Task: estimate the r2SCAN-L result for H4 Pt1 Sr1 (Immm) (shear strain of +3.38% between the [001] and [100] directions).
Answer: hole effective mass m_h* harmonically averaged over directions 0.512 m_e, E_strain 0.530 meV per atom and σ_shear 0.406 GPa

Q: What does LAK give for Ga2 S2 Te1 (I41md) (uniaxial strain ∥ [100]: +1%)?
A: The hole effective mass m_h* harmonically averaged over directions is 1.731 m_e.